Within rVV10, trigonal TiPt2S3Se3 in P3m1 (lattice parameters set to HfPt2S3Se3 values) is found to have a bulk modulus K of 37 GPa.
Within rev-vdW-DF2, ZrTe2 in P63mc is found to have a bulk modulus K of 27 GPa.